Calculated properties

As2Se2S (#160) was studied in r²SCAN + SOC (remark: The undoped crystal's own electrons and holes change the coefficient by 10 μV/K or more up to 10¹⁸ per cm³ at 600 K and up to 10¹⁹ at 900 K, and the second set's often at heavier doping and lower temperature too. Those values hang on the gap, and on giving electrons and holes the same relaxation time. r2SCAN usually makes a gap too narrow. HSE06 gives these bands a gap of 0.97 eV), where its undoped conductivity σ along lattice vector a divided by scattering time τ at 600 K equals 0.014 ×10¹⁸ per Ω m s, its undoped conductivity σ along lattice vector a divided by scattering time τ at 900 K equals 0.29 ×10¹⁸ per Ω m s, its undoped electrical conductivity over relaxation time along the c axis at 600 K equals 0.0060 ×10¹⁸ per Ω m s and its undoped electrical conductivity over relaxation time along the c axis at 900 K equals 0.12 ×10¹⁸ per Ω m s.
Electron transport in BiAs3S6 (#11) was studied in HSE06 + SOC, where its (PF/τ)_max (300 K) equals 8.3 ×10¹⁰ W/(m K² s), its (PF/τ)_max (600 K) equals 14 ×10¹⁰ W/(m K² s) and its (PF/τ)_max (900 K) equals 19 ×10¹⁰ W/(m K² s).